Q: What does PBE give for Ca2BiTaO6 (P4/mmm)?
A: The ΔE_f is -2.16 eV/atom.